DFT results

According to DFT (r2SCAN), cubic RhYLiSb [F-43m, #216] has a m_h* (harmonic average over directions) of 0.262 mₑ.

At the EV93 level, Al4AsSb3 [I-42m] shows a m_h* (harmonic average over directions) of 0.218 mₑ.

According to DFT (r2SCAN), monoclinic Sn2HgPb3S6 [C2/m, #12] has a m_h* (harmonic average over directions) of 0.166 mₑ.

At the DFT-PBEsol level, tetragonal Cs2RbOCl [P4/mbm, #127] (remark: doubtful) shows a m_h* (harmonic average over directions) of 1.153 mₑ.

At the rVV10 level, triclinic Nb2Pd3O8 [P-1, #2] (remark: doubtful) shows a m_h* (harmonic average over directions) of 1.613 mₑ.

At the AM05 level, orthorhombic HgMgS2 [Pmc2_1, #26] shows a m_h* (harmonic average over directions) of 0.491 mₑ.

At the DFT-PBEsol level, BeHgZn2Te4 [I-4] shows a m_h* (harmonic average over directions) of 0.180 mₑ, a Voigt–Reuss–Hill shear modulus of 23.72 GPa, an E_VRH of 61.51 GPa, an elastic tensor component C11 of 71.22 GPa and an elastic tensor component C12 of 39.86 GPa.

At the DFT (r2SCAN) level, trigonal Ag2LiCsTe2 [P-3m1, #164] shows a m_h* (harmonic average over directions) of 0.267 mₑ.

According to DFT (r2SCAN), Li2HfWO6 [R-3] has a m_h* (harmonic average over directions) of 1.878 mₑ.

According to r²SCAN+D3(BJ), Lu2NbPO8 [P-42m] (remark: doubtful) has a m_h* (harmonic average over directions) of 2.471 mₑ.

According to TASK, trigonal Cd6S3Se2Te [P3m1, #156] has a m_h* (harmonic average over directions) of 0.404 mₑ.

According to AM05, cubic Sc2CaO4 [Fd-3m, #227] has a m_h* (harmonic average over directions) of 1.543 mₑ.